Computed values

AgLi4Lu (space group P6/mmm) / HSE06 / calculated electronic band gap: 0.0 eV
Ga3AlGe2O10 (space group Cm) / r2SCAN / electron effective mass m*: 0.31 m_0
CuMoO4-III (space group P-1), (010) surface, 14.5 Å film / HSE06 (remark: not the ground state; doubtful: two programs disagree under PBEsol) / magnetization M: 0.2 μ_B/atom
Ac2MgO4 (space group I4/mmm) / HSE06 / a: 3.945 Å / c-axis length: 13.09 Å / D_calc: 8.845 g/cm³ / mean distance to the closest neighbouring atom: 2.205 Å / closest atom–atom distance: 1.972 Å
Zr6N5 (space group C2/m), F_N (site 1 of 3), 1 out of 15 / HSE06 / mean density of states in a window of roughly ±0.4 eV centred on E_F: 0.299 states/eV per atom
AlTiZrSc(100) surface (space group P4/nmm), film 10.4 angstroms in thickness / WC / calculated electronic band gap: 0.0 eV
Au4LaBa (space group I-4m2), Cu_Au (site 1 of 2), 1 out of 20 / HSE06 / substitution energy: 0.7 eV
VRh (space group P4/mmm), (110) surface, 3.8 Å film / HISS / calculated electronic band gap: 0.0 eV
Cu1 O3 Sr2 (space group #71), boron substitutional on copper, 1 in 5 / HSE06 (remark: doubtful: the average over energy may be far from the value at the Fermi level itself, and can even change the other way) / mean density of states in a window of roughly ±0.4 eV centred on E_F: 0.094 states/eV per atom
InCdTlBr6 (space group P312) / PBEsol / atomic volume: 34 Å3/atom
Ni2Ti4P3 (space group Amm2), Zr_Ti (site 1 of 3), 1 out of 16 / r2SCAN / a: 3.477 Å / lattice constant b: 10.79 Å / c-axis length: 6.352 Å / mean distance between the dopant and its 11 nearest neighbours: 2.745 Å / relative change in volume per atom: 1.251 %
SrMg4Ag2 (space group P42/mnm), (001) surface, 4.6 Å film / r2SCAN (remark: doubtful) / mean density of states in a window of roughly ±0.2 eV centred on E_F: 0.500 states/eV per atom
rutile-type ruthenium dioxide / PBEsol+DMFT / highest long-lived on-site d-electron moment in the paramagnetic (PM) phase: 0.680 μB / max. d-shell μ_inst: 1.671 μB
NiBa4SbO8 (space group P2/m), Lu_Ba (site 2 of 2), 1 out of 8 / TASK / calculated largest spacing between adjacent energy levels near the Fermi level: 1.132 eV / calculated HOMO-LUMO gap: 0.000 eV
CsCNSe (space group Pnma), (100) surface, 12.1 Å film / HSE06 / surface formation energy: 0.1 J/m2
Mn2ScYCSi2(010) surface (space group Cm), film 7.4 angstroms in thickness / PBEsol / magnetization M: 0.4 μ_B/atom
TaW2Mo (space group F-43m), (110) surface, 11.2 Å film / r2SCAN / surface formation energy: 3.3 J/m2
Zr2Hf6CN7 (space group Pmmm), B_N (site 5 of 5), 1 out of 14 / r2SCAN / a: 4.571 Å / lattice constant b: 4.575 Å / c-axis length: 9.160 Å / mean distance between the dopant and its 6 nearest neighbours: 2.270 Å / relative change in volume per atom: 1.250 %
BaMnPtO6 (space group P312), neutral Pt-on-Mn antisite, 54-atom cell / PBEsol (remark: doubtful: the moment doesn't fit the electron count, so bands are partly filled on this k-mesh) / total spin moment per cell: 3.43 μB / largest local magnetic moment (spin contribution): 1.699 μB
AuNi4La (space group P-6m2), neutral V_La, 36 atoms per supercell, pure elements as reference / PBEsol / formation enthalpy: 4.4 eV
PtSSe (space group C2/m), sheet, 4 layers / HSE12 / EA: 4.5 eV
Ga2Au3Ba (space group P6/mmm), neutral H_i, 36 atoms per supercell / HSE06 / mean density of states in a window of roughly ±0.4 eV centred on E_F: 0.361 states/eV per atom
CN (space group Pnnm), Se_N, 1 out of 32 / r²SCAN+D3(BJ) / total spin moment per cell: 1 μB / largest local magnetic moment (spin contribution): 0.415 μB
FeCaSrBaO6 (space group F-43m), Sc_Ca, 1 out of 4 / PBEsol / mean density of states in a window of roughly ±0.4 eV centred on E_F: 0.471 states/eV per atom / spin polarisation near the Fermi level: -28.41 % / total spin moment per cell: 15 μB / largest local magnetic moment (spin contribution): 2.187 μB
HfZrO4 (space group Pc), (010) surface, 5.0 Å film / PBEsol / surface formation energy: 1.7 J/m2
In2Cu3PdZr2 (space group P-4m2) / r2SCAN / a: 4.555 Å / c-axis length: 6.439 Å
Pd12Sc3Sb (space group P4/mmm), neutral V_Sc (site 1 of 2), 32 atoms per supercell, pure elements as reference / PBEsol / formation enthalpy: 5.3 eV
B2 InRh, Si_In, 1 out of 16 / PBEsol / substitution energy: -0.1 eV
CaV2O5 (space group Pmmn) / PBEsol+U (remark: not the ground state) / largest local magnetic moment (spin contribution): 1.019 μB
Al8Ir2W (space group Immm) / TM / mean density of states in a window of roughly ±0.4 eV centred on E_F: 0.265 states/eV per atom
ThFr2I6 (space group P-3m1) / HSE06 (remark: doubtful) / orientationally averaged effective hole mass (harmonic average): 1.203 m_0
Sr2Mg6Zn3 (space group P-62m), (10-10) surface, 14.7 Å film / PBEsol (remark: doubtful) / mean density of states in a window of roughly ±0.2 eV centred on E_F: 0.635 states/eV per atom